First-principles data

r2SCAN gives lutetium carbodiimide (Lu2(CN2)3) (R-3c, No. 167) an electronic permittivity of 3.61, a lowest optical vibration at Γ of 51 cm⁻¹, a highest vibration at Γ, with the longitudinal shift of 2274 cm⁻¹, a lowest polar vibration of 118 cm⁻¹ and a static birefringence of 1.16.